Formula	Symmetry	Case	Theory	Electron affinity [eV]
CdZn2O3(010) slab	Cc	10.1 Å thick film	GGA-PBEsol	5.02
Ag2Ga2SSe3(100) slab	C2	10.9 Å thick film	HSE	4.43
CaMnF6(010) slab	C2/m	11.4 Å thick film	LDA	6.44
YInI6	C2	sheet, 1 layer	MS1	4.48
SnZrO3	R-3	two-dimensional (2D) nanosheet, 2L	rVV10	2.76
BeCd4Te5	Imm2	(100) surface, 6.7 Å film	HSE	3.37
InAlSbAs(11-20) slab	P3m1	8.6 Å thick film	r²SCAN	3.81
Rb2CdF2Cl2	-	(100) surface slab, with a thickness of about 9 Å, orientation given in the ordered crystal's own axes	GGA-PBEsol	2.39